{"formula": "Ac2NpO6", "sg": "Pnnm", "xc": "r2SCAN", "Np spin moment magnitude (with SOC) [Bohr magnetons]": 0.92, "net spin magnetic moment including spin–orbit interaction [μB per formula unit]": 0.95}